Simulation summary

* Hf2SnZrSi2O12 (space group C2): DFT-PBE (remark: doubtful: it includes the strain energy of another functional's geometry) excess enthalpy over a mechanical mixture of P2 SnHfSiO6 and P2 ZrHfSiO6 -0.954 meV atom⁻¹